Simulation summary

According to r2SCAN+U, MnInCrO4 (Imma) (at 300 K) has a κ_L along a of 23 W/mK, a κ_L along b of 22 W/mK and a c-axis lattice thermal conductivity of 21 W/mK.